Crystal & Symmetry & Case & Functional & Remark & A_iso(⁶⁹Ga) [MHz] & b(⁶⁹Ga) (axial hf term, A∥ = a + 2b) [MHz] \\
\hline
β-gallium(III) oxide & - & nearest-neighbor Li_Ga–Li_Ga pair, charge -1, spin 1/2, on the Ga site with 4 O at a mean 1.84 Å and the Ga site with 4 O at a mean 1.84 Å, about C2 symmetry, nucleus: Ga with 6 O at 1.94 to 2.10 Å, 1.94 Å from the atom with the most spin, mean of 2 alike & r2SCAN on HSE06 geometries & the isotropic part lacks core polarization; in a test radical the isotropic part was over 25% off the all-electron value & -51.6 & 0.54 \\
zinc-blende GaAs & F-43m & N on As's site next to interstitial H, charge 0, spin 1/2, about C3v symmetry, nucleus: Ga with 1 H at 2.19 Å and 3 As at 2.43 Å, with the most spin & PBEsol on HSE06 geometries & the isotropic part lacks core polarization & 913 & 81.8 \\
GaN (gallium nitride) & - & nearest-neighbor Ge_Ga–V_N pair, charge +1, spin 1/2, about C3v symmetry, nucleus: Ga with 4 N at 1.94 to 1.97 Å, 3.18 Å from the atom with the most spin, mean of 6 alike & HSE06 & the isotropic part lacks core polarization & -9.06 & -0.38 \\
zinc-blende GaP & F-43m & Zr on Ga's site, charge -1, spin 1, about Td symmetry, nucleus: Ga with 4 P at 2.35 to 2.36 Å, 7.72 Å from the atom with the most spin, mean of 12 alike & HSE06 & the isotropic part lacks core polarization & 4.85 & 0.17 \\
alpha-quartz SiO2 & P3221 & Ga on Si's site next to interstitial Li, charge +1, spin 1/2, about C1 symmetry, nucleus: Ga with 4 O at 1.74 to 1.93 Å and 1 Li at 2.63 Å, part of the defect, 1.93 Å from the atom with the most spin & r2SCAN on HSE06 geometries & HSE06, which gave the structure, may spread the hole too far; the isotropic part lacks core polarization; in a test radical the isotropic part was over 25% off the all-electron value & -64.2 & -1.23 \\
AlN (aluminum nitride) & - & nearest-neighbor Ga_Al–Li_Al pair, charge -1, spin 1/2, about Cs symmetry, nucleus: Ga with 4 N at 1.92 to 1.97 Å, part of the defect, 1.93 Å from the atom with the most spin & HSE06 & the isotropic part lacks core polarization & -91.0 & -0.51 \\
monoclinic ZrO2 & P21/c & Ga on Zr's site next to Si on Zr's site, charge 0, spin 1/2, about C1 symmetry, nucleus: Ga with 6 O at 1.92 to 2.10 Å, part of the defect, 4.93 Å from the atom with the most spin & r2SCAN on HSE06 geometries & a lower, rearranged state exists; the isotropic part lacks core polarization; in a test radical the isotropic part was over 25% off the all-electron value & 0.85 & 0.24 \\